DFT results

Task: estimate the r2SCAN result for a Zn atom (bonded to 5 O at 1.97 to 2.29 Å) in am-InGaZnO4 (pristine, quenched model 4) (remark: such values missed their lab check; a learned potential made the glass).
Answer: quadrupole coupling C_Q of ⁶⁷Zn -23.8 MHz and field-gradient asymmetry η 0.51